Computed values

NiSnYb (Pnma) was studied in r2SCAN, where its energy of formation equals -0.59 eV/atom.
Within GW (G₀W₀@r²SCAN), 2H-MoSe2 is found to have a theoretical band gap of 1.28 eV. Measurements on MoSe2 (P63/mmc) find a band gap of 1.1 eV (layer-type).
Within r2SCAN, Hf3N2Zn (P6_3/mmc) is found to have a nearest neighbours (Hf–N) of 2.24 Å and a nearest neighbours (Zn–Hf) of 2.87 Å.
Within r2SCAN, AuMg3 (P6_3/mmc) is found to have a reflectance (450 nm) of 70 %, a reflectance (550 nm) of 65 %, a reflectance (633 nm) of 67 % and a reflectance (650 nm) of 68 %.